Ga_Al point defect close to the interface of amorphous Al2O3 on amorphous In3GaZn2O8, 1.2 Å deep in the a-Al2O3 layer measured from interface 2, bonded to 4 O by TASK (remark: one site in one model; shallow levels aren't counted) -> charge state stable throughout the band gap of amorphous In3GaZn2O8 0.00 e